When MnRuSi [Cm] is calculated with v2-sregTM, the magnetic moment is 0.00 μB per atom.
When CoCu3 [Cmcm] (spins up-down-up-down) is calculated with r2SCAN meta-GGA, the calculated band gap is 0.00 eV.
When Bi2S2Te [Immm] is calculated with rev-vdW-DF2, the bulk modulus is 35 GPa.
We ran HSE06@PBE on BaPbSn2O6 [Amm2] (-0.5% biaxial strain in the (001) plane) and found that its calculated band gap is 2.47 eV.